DFT results

Task: estimate the MACE-MPA-0 (machine-learned potential) result for ordered NbAs0.5P1.5 (Cm) (uniaxial strain ∥ [001]: -2.25%, transverse dimensions constant).
Answer: total energy per atom referenced to zero strain 7.314 meV per atom and σ (uniaxial, tension positive) -6.366 GPa

Task: estimate the MACE-MPA-0 (machine-learned potential) result for AlCo2Ir (Immm) (-1% strain applied along the [100] axis).
Answer: total energy per atom referenced to zero strain 0.580 meV per atom and σ (uniaxial, tension positive) -1.524 GPa

Task: estimate the PET-OMat-S (machine-learned potential) result for Fe2Ni3Ru3 (Pmmm) (-2.4% strain applied along the [010] axis).
Answer: total energy per atom referenced to zero strain 3.502 meV per atom and σ (uniaxial, tension positive) -3.758 GPa

Task: estimate the PBEsol result for LaO6Sc2Y (I-42m) ((110)-plane biaxial strain: +1.5%, cell clamped out of plane).
Answer: total energy per atom referenced to zero strain 7.266 meV per atom and average in-plane stress (σxx + σyy)/2 (tensile > 0) 6.306 GPa

Task: estimate the r2SCAN result for beta-plumbic oxide (P4_2/mnm) (-3% strain applied along the [001] axis).
Answer: total energy per atom referenced to zero strain 7.360 meV per atom and σ (uniaxial, tension positive) -5.665 GPa

Q: What does LDA give for HfSi2N4 (Pm) (-3% uniaxial strain along [010])?
A: The total energy per atom referenced to zero strain is 12.27 meV per atom and the σ (uniaxial, tension positive) is -11.24 GPa.

Q: What does GFN1-xTB (tight binding) give for AlGa2In2N5 (C222_1) (-0.5% strain applied along the [010] axis)?
A: The total energy per atom referenced to zero strain is 0.081 meV per atom and the σ (uniaxial, tension positive) is -0.371 GPa.

Task: estimate the SevenNet-l3i5 (machine-learned potential) result for AlInPSb (P-4m2) (-2% strain applied along the [100] axis).
Answer: total energy per atom referenced to zero strain 2.276 meV per atom and σ (uniaxial, tension positive) -1.304 GPa

Q: What does MACE-MPA-0 (machine-learned potential) give for Mg3InGaO6 (R3m) (-3% uniaxial strain along [0001])?
A: The total energy per atom referenced to zero strain is 5.448 meV per atom and the σ (uniaxial, tension positive) is -4.637 GPa.

Task: estimate the PET-OMat-S (machine-learned potential) result for ordered MgS0.5Se0.5 (R-3m) ((11-20) plane strained biaxially by -2.4%).
Answer: total energy per atom referenced to zero strain 10.54 meV per atom and average in-plane stress (σxx + σyy)/2 (tensile > 0) -3.758 GPa

Q: What does SevenNet-l3i5 (machine-learned potential) give for Al2NbO8Ta (Cm) ((010) plane strained biaxially by +2.4%)?
A: The total energy per atom referenced to zero strain is 13.77 meV per atom and the average in-plane stress (σxx + σyy)/2 (tensile > 0) is 7.183 GPa.

Q: What does PET-OMat-S (machine-learned potential) give for Cu3PtSn4 (P2/m) ((010) plane strained biaxially by -2%)?
A: The total energy per atom referenced to zero strain is 5.911 meV per atom and the average in-plane stress (σxx + σyy)/2 (tensile > 0) is -2.489 GPa.

Task: estimate the PBE result for ordered Ge0.5Si0.5O2 (Cmmm) (-2.4% strain applied along the [100] axis).
Answer: total energy per atom referenced to zero strain 7.878 meV per atom and σ (uniaxial, tension positive) -11.70 GPa

Q: What does PET-MAD-S 1.6 (machine-learned potential) give for HfGe3O8 (Cmmm) (-1.2% biaxial strain in the (001) plane)?
A: The total energy per atom referenced to zero strain is 3.618 meV per atom and the average in-plane stress (σxx + σyy)/2 (tensile > 0) is -4.871 GPa.

Q: What does PET-OMAD-S (machine-learned potential) give for Al7Ni (I4/mmm) ((001) plane strained biaxially by +2.4%)?
A: The total energy per atom referenced to zero strain is 8.738 meV per atom and the average in-plane stress (σxx + σyy)/2 (tensile > 0) is 3.659 GPa.

Task: estimate the optB88-vdW result for double perovskite barium magnesium tungstate (Fm-3m) ((001) plane strained biaxially by +0.8%).
Answer: total energy per atom referenced to zero strain 1.212 meV per atom and average in-plane stress (σxx + σyy)/2 (tensile > 0) 1.766 GPa

Task: estimate the SevenNet-0 (machine-learned potential) result for ordered Mg0.5Zn0.5O (Cm) ((010) plane strained biaxially by -0.5%).
Answer: total energy per atom referenced to zero strain 0.325 meV per atom and average in-plane stress (σxx + σyy)/2 (tensile > 0) -0.844 GPa

Q: What does PBEsol give for magnesium germanium nitride (MgGeN2) (P3m1) ((0001) plane strained biaxially by +2%)?
A: The total energy per atom referenced to zero strain is 8.721 meV per atom and the average in-plane stress (σxx + σyy)/2 (tensile > 0) is 5.732 GPa.

Q: What does MACE-MPA-0 (machine-learned potential) give for AsBrNi2 (P-4m2) (+3.6% strain applied along the [100] axis)?
A: The total energy per atom referenced to zero strain is 4.389 meV per atom and the σ (uniaxial, tension positive) is 2.028 GPa.

Task: estimate the PET-MAD-S 1.6 (machine-learned potential) result for CdPbSSe (P3m1) (-1% strain applied along the [11-20] axis).
Answer: total energy per atom referenced to zero strain 0.438 meV per atom and σ (uniaxial, tension positive) -0.568 GPa

Q: What does PET-MAD-S 1.6+D3(BJ) (machine-learned potential) give for Al2LuO6Y (R32) ((0001) plane strained biaxially by -2%)?
A: The total energy per atom referenced to zero strain is 13.59 meV per atom and the average in-plane stress (σxx + σyy)/2 (tensile > 0) is -11.33 GPa.

Q: What does PBEsol give for CuPt-ordered In0.5Ga0.5Sb ((0001) plane strained biaxially by +1%)?
A: The total energy per atom referenced to zero strain is 1.741 meV per atom and the average in-plane stress (σxx + σyy)/2 (tensile > 0) is 0.887 GPa.

Q: What does GFN1-xTB (tight binding) give for MoS2Se2W (P-6m2) (-0.5% strain applied along the [1-100] axis) (remark: doubtful: it relaxed to a cell whose proportions differ from the given one's by over 8%)?
A: The total energy per atom referenced to zero strain is 0.238 meV per atom and the σ (uniaxial, tension positive) is -0.835 GPa.

Q: What does LDA give for Br2CsISn perovskite (P4/mmm) (-1% strain applied along the [110] axis)?
A: The total energy per atom referenced to zero strain is 0.268 meV per atom and the σ (uniaxial, tension positive) is -0.228 GPa.

Q: What does PBEsol give for ordered InP0.5Sb0.5 (P3m1) ((10-10)-plane biaxial strain: -3.6%, cell clamped out of plane) (remark: doubtful)?
A: The total energy per atom referenced to zero strain is 34.63 meV per atom.

Q: What does SevenNet-0 (machine-learned potential) give for a free-standing 2D crystal of Br4CdCo (biaxial in-plane strain ε = +2%)?
A: The total energy per atom referenced to zero strain is 4.289 meV per atom and the average in-plane stress (tensile positive) is 0.748 N/m.

Task: estimate the PET-MAD-S 1.6 (machine-learned potential) result for 2H-calcium digermanide ((0001) plane strained biaxially by +3%).
Answer: total energy per atom referenced to zero strain 15.24 meV per atom and average in-plane stress (σxx + σyy)/2 (tensile > 0) 3.344 GPa

Task: estimate the r2SCAN result for CdHgSSe (P3m1) ((0001) plane strained biaxially by -3%).
Answer: total energy per atom referenced to zero strain 14.31 meV per atom and average in-plane stress (σxx + σyy)/2 (tensile > 0) -2.708 GPa

Task: estimate the MACE-MPA-0 (machine-learned potential) result for calcite (calcium carbonate) (+2.25% [1-100]/[0001] shear strain).
Answer: total energy per atom referenced to zero strain 0.644 meV per atom and tangential stress 0.722 GPa

Q: What does CHGNet 0.3.0+D3(BJ) (machine-learned potential) give for orthorhombic zinc germanium dinitride (Pna2_1) ((001) plane strained biaxially by +2.4%)?
A: The total energy per atom referenced to zero strain is 10.30 meV per atom and the average in-plane stress (σxx + σyy)/2 (tensile > 0) is 5.947 GPa.

Task: estimate the PBE result for GeO4Ti (Cmmm) ((010) plane strained biaxially by +0.5%).
Answer: total energy per atom referenced to zero strain 0.892 meV per atom and average in-plane stress (σxx + σyy)/2 (tensile > 0) 2.833 GPa

Q: What does rev-vdW-DF2 give for Hf2P3I3 (Pm) (-2% biaxial strain in the (001) plane)?
A: The total energy per atom referenced to zero strain is 5.348 meV per atom and the average in-plane stress (σxx + σyy)/2 (tensile > 0) is -1.504 GPa.